Simulation summary

- α-phase Al2O3(0001), bare before modification, O replaced by 2 Cl, 5.1 per nm², recoil ejection of AlCl from the surface, kick along the outward normal to the group fragment of 1 Al and 1 Cl as a whole with ligands that it shared with its neighbours, which has 2 Al-O, 2 Al-Cl and 1 Cl-Al bonds to the surface and whose Al lies 4.32 Å below the highest atom, 1.37 nm² cell at 0 K: RPBE on r²SCAN geometries (remark: not checked against measurements) frozen-atom removal energy (to take neutral fragment of 1 Al and 1 Cl far away with every atom frozen) 8.70 eV
- homogeneous gas reaction in which IrH2F4 and BH3 swap ligands to yield IrH3F3 and BH2F: PW6B95-D3(BJ)//ωB97X-D3(BJ) (remark: not checked against measurements; a species has a lower, rearranged form; strong spin-orbit coupling is left out; a species is a high-lying quartet, not what would really form) ΔH_rxn at 298 K -81.6 kJ/mol
- amorphous multicomponent oxide with In, Ga and Zn cations in a mole ratio of 1:3:2, O atom (bonded to 2 In, 1 Ga and 1 Zn at 1.93 to 2.20 Å), defect-free, quenched sample 8: HSE06 on r²SCAN geometries (remark: such values missed their lab check; a learned potential made the glass) ¹⁷O quadrupolar coupling constant C_Q 2.81 MHz
- amorphous multicomponent oxide with In, Ga and Zn cations in a mole ratio of 10:1:1, O atom (bonded to 3 In and 1 Zn; 3.84 Å from the defect) at an O vacancy (charge +2; the missing O was bonded to 2 In and 1 Zn; nearest metals Zn at 2.2 Å, In at 2.3 Å, In at 2.9 Å, Ga at 3.0 Å and In at 3.6 Å): HSE06 on r²SCAN geometries (remark: such values missed their lab check; a learned potential made the glass) ¹⁷O quadrupolar coupling constant C_Q 3.53 MHz
- amorphous In-Ga-Zn oxide (In:Ga:Zn = 1:4:1), O atom (bonded to 3 Ga; 3.48 Å from the defect) at interstitial H (charge -1; as H on metal; nearest metals Ga at 1.6 Å, Zn at 1.8 Å, Ga at 2.8 Å, Ga at 2.9 Å and Ga at 3.0 Å): HSE06 on r²SCAN geometries (remark: such values missed their lab check; a learned potential made the glass; usually not the lowest form at this charge) ¹⁷O quadrupolar coupling constant C_Q 6.34 MHz
- elementary step cyclo[CH(CH3)CH2CH2CH2CH2]* → cyclo[C(CH3)CH2CH2CH2CH2]* + H* on ZrSi2(021) with Si termination (lattice setting c < a < b): r²SCAN+rVV10//rev-vdW-DF2 (remark: not checked against measurements) surface reaction energy ΔE, each adsorbate in its own cell -0.64 eV
- pristine copper (111) substrate, Sn atom (bonded to 4 O, and to Cu of the surface) of intact adsorbed Sn(OMe)4, coverage 1.14 per nm²: PBEsol ΔSCF on r²SCAN+rVV10 geometries (remark: not checked against measurements; partly dissociated, with a bond stretched by over 18%) core-level Sn 3d5/2 binding-energy shift (relative to Sn bonded to 4 O in gaseous Sn(OMe)4, after adding the adsorbate-free surface's work function) -2.39 eV
- aqueous oxidation of the Si-As bond of SiH2(OH)-AsH2 (a cluster model of arsenic-doped silicon) by H2SO5, 3 further explicit waters, etchant at 1 mol/L, its parts already together, multistep oxidation: B3LYP-D4/C-PCM (remark: this method missed its lab check; B3LYP-D4 and ωB97M-V disagree, so the saddle may be misplaced) free energy rise between the two structures that determine the ωB97M-V barrier (25 °C) 47.5 kJ/mol
- clean InAs (110), neutral N atom on As's site, 1.57 nm² cell: r²SCAN+rVV10 Bader charge of the N atom in the top atomic layer -1.44 e, net Bader charge on the N atom in the second atomic layer -1.45 e, net Bader charge on the N atom in the third atomic layer -1.44 e, Bader atomic charge of N in the fourth atomic layer from the surface -1.44 e, net atomic charge of N from Bader analysis, sixth layer -1.44 e
- freestanding (011)-oriented HfO2 thin film 8 cation layers thick, cut from the ferroelectric orthorhombic Pca2_1 phase, polar axis c, with 1 × (O replaced by N on the positive face and O replaced by F on the negative face) per 37 Å² cell: r²SCAN on r²SCAN+rVV10 geometries (remark: not checked against measurements; the bare film is only metastable) energy change from the bare film (per pair of charges put on the faces, taking up HF and NH3 and giving off H2O, negative if favorable) -0.064 eV
- interstitial C near the interface of Al2O3 on 4H-SiC(0001), 1.7 Å into the amorphous Al2O3 from interface 2, the C face, (000-1), of 4H-SiC against Al2O3, bonded to 1 Al + 2 O at charge 0, bonded to 2 Al + 1 O at charge -4: TASK (remark: one site in one model; includes a wider rearrangement of the stack; its rebonding leaves an atom further out short of a bond; involves a charge that breaks a bond of the interface's own; the defect moves or rebonds away from this site; not converged with the cell's size; the same calculation in HSE06 missed its lab check) effective correlation energy U_eff at charge state -1 0.45 eV, effective correlation energy U_eff at charge state -2 1.42 eV
- a 6-atom Bi cluster on bare TiC(100), lowest form found, unreacted with the surface: r²SCAN+rVV10 (remark: this method missed its lab check; a larger cell may hold a lower, longer shape) cluster binding energy per atom vs. separated adatoms on the surface (positive = bound) 0.52 eV, energy to remove one atom from the cluster as an isolated adatom 0.37 eV, E_bind per atom, free-atom reference (positive = stable) 2.79 eV, binding energy relative to separate adsorbed clusters of 4 and 2 atoms (positive if bound) -0.23 eV, binding energy relative to separate adsorbed clusters of 3 and 3 atoms (positive if bound) -0.09 eV